Simulation summary

[RPBE//r2SCAN+rVV10] Cl/Si(100)-(2×1) with Cl-Si-Si-Cl dimers, etch step (*Si)2(*SiCl)SiCl + HCl(g) → (*Si)2SiCl2 + *SiHCl (HCl breaking the Si-Si dimer bond; biaxially strained by -2%), 1.14 nm² cell (remark: r2SCAN+rVV10 missed its lab check on barriers): activation energy from the adsorbed state = 2.43 eV, barrier height relative to the separated reactants = 2.47 eV, backward activation energy Ea,b = 1.36 eV, Ea,overall (largest value of later-state energy minus earlier-state energy) = 2.47 eV
[HSE06-D3(BJ)//r2SCAN+rVV10] amorphous SiO2 at a free-OH density of 1.4 nm⁻², ligand transfer O* + NbF5 → O-NbF4* + F*, which hands F to a top Si atom (originally bonded to 4 O), 1.45 nm² cell (remark: not checked against measurements; a lower path may exist; one patch of a glass that a learned potential made; the site is in a strained three-membered ring; the surface is metastable, as it has a lower form): activation energy from the adsorbed state = 1.15 eV, TS energy relative to separated reactants = 0.12 eV, activation barrier in the reverse direction = 1.63 eV, overall barrier height, max(Ej − Ei) for state j after state i = 1.15 eV
[ωB97M-V//r2SCAN+rVV10] H-passivated Si(001)-(2×1) with one Ge atom immediately below the reaction site, reaction SiCl2(g) + H* → SiHCl2* (insertion in a surface bond) at a surface Si atom, 2.36 nm² cell (remark: not checked against measurements): activation energy from the adsorbed state = 0.83 eV, transition state energy with respect to the isolated reactants = 0.28 eV, ΔE‡_rev = 2.06 eV, overall kinetic barrier (largest cumulative energy climb between any state and a later one) = 0.83 eV